First-principles data

With rev-vdW-DF2+U, we obtain for rhombohedral CaNi4O8 (R-3m) (uniaxially strained by -1% along [0001]) a largest atomic spin magnetic moment of 1.730 μ_B. With r2SCAN+rVV10, we obtain for monoclinic K2AuCoO4 (Pm) a largest atomic spin magnetic moment of 1.620 μ_B. With HSE06 hybrid DFT, we obtain for trigonal ZrMn2O6 (P-31m) (external pressure of 10 GPa) (remark: not the ground state) a largest atomic spin magnetic moment of 2.670 μ_B. Calculations on Y3MoO6 (R-3) with r2SCAN meta-GGA yield a largest atomic spin magnetic moment of 1.987 μ_B.